DFT results

Formula  Space group  System  Theory  Result
tetragonal BaIr₂Sb₂  I4/mmm  -  PBEsol  heat of formation -0.4 eV/atom
monoclinic CsKBe₂Br₆  Cm  (100) biaxial strain, ε = -1.5%  r²SCAN  V/N 32 A^3/atom
orthorhombic B₃AlN₃As  Amm2  under 1.5 GPa  HSE06  frequency of the lowest Γ-point optical mode (negative values denote imaginary frequencies) -153.6 cm⁻¹
monoclinic Ca₂Sn₃PbTe₆  C2  -  r²SCAN  heat of formation -0.8 eV/atom